Simulation summary

compound  space group  functional  remark  ΔHf [eV atom⁻¹]
WMo3N4  P-6m2  r2SCAN+rVV10  doubtful: it includes the strain energy of another functional's geometry  -0.57